Simulation summary

- GaAl₆BN₈ (space group P3m1, no. 156), constrained to the InAl₆BN₈ lattice: SCAN average electron effective mass 0.31 m_e